{"compound": "a-InGaZnO4 obtained at a quenching rate of 3 K ps⁻¹", "system": "O atom (bonded to 1 In, 2 Ga and 1 Zn; 2.70 Å from the defect) at an O vacancy holding one H (charge +1; as H on metal; the missing O was bonded to 3 In; nearest metals In at 1.9 Å, In at 2.2 Å, In at 2.3 Å, Ga at 2.9 Å and Ga at 3.5 Å)", "method": "r2SCAN", "remark": "not checked against measurements; a learned potential made the glass; without the cell's charged background, about 0.2 eV higher per unit of positive charge; with the core hole its sign may differ", "O 1s BE shift (initial state only) vs. mean O BE of the defect-free film [eV]": -0.21, "initial-state contribution to the O 1s binding energy shift, referenced to the same atom with no defect present [eV]": 0.14}